Compound, Symmetry, Functional, Result
Au6LiAg, Cmmm, HSE12, density of states within about 0.2 eV of the Fermi level 0.223 states/eV per atom
Nb3Mo4Cu, I4/mmm, vdW-DF-cx, calculated band gap 0.00 eV